Calculated properties

Calculations on GeBiTe$_3$ (#148) (+4.5% uniaxial strain parallel to [1$\bar{1}$00]) with DD-r2SCANH yield a computed band gap of 0.69 eV.

Calculations on Pb3S2Se (C2/c) (-1.6% biaxial strain in the (001) plane) with PBEsol yield a volume of 26.2 Å³ per atom.